{"compound": "HBr* → Br* + H* on Br-precovered Mo(321) (7.2 Br atoms/nm²)", "system": "surface cell area 1.11 nm²", "method": "optB88-vdW//rev-vdW-DF2", "remark": "the same calculation in rev-vdW-DF2 missed its lab check on clean surfaces' barriers; the saddle is mainly another motion than the bond's breaking; the clean surface's value is doubtful", "transition-state energy relative to that on the clean surface, both referenced to the gas phase [eV]": 0.33}
{"compound": "reaction Ir(C2H4)2(acac)* → Ir(C2H4)2* + acac* on Ir(211) precovered with 7.7 NH per nm²", "system": "1.82 nm² cell, acac: acetylacetonate", "method": "r²SCAN+rVV10//rev-vdW-DF2", "remark": "the same calculation in rev-vdW-DF2 missed its lab check on clean surfaces' barriers; the barrier may be far too high, as the path may not begin at the reactant's lowest pose; DFT didn't follow the whole path; it binds differently on the clean surface", "transition-state energy relative to that on the clean surface, both referenced to the gas phase [eV]": 2.68}
{"compound": "reaction CH3OH* → CH3* + OH* on Ru(0001) precovered with 1.3 dmbd per nm²", "system": "1.59 nm² cell, dmbd: 2,3-dimethylbutadiene", "method": "RPBE//rev-vdW-DF2", "remark": "only an estimate, as no saddle converged; the clean surface's cell may differ in width", "transition-state energy relative to that on the clean surface, both referenced to the gas phase [eV]": -0.20}
{"compound": "the reaction CH3OH* → CH2OH* + H* on Rh(111) precovered with 1.9 (Cp) per nm²", "system": "1.57 nm² cell", "method": "rev-vdW-DF2", "remark": "this method missed its lab check on clean surfaces' barriers; it binds differently on the clean surface; the clean surface's cell may differ in width", "transition-state energy relative to that on the clean surface, both referenced to the gas phase [eV]": 0.09}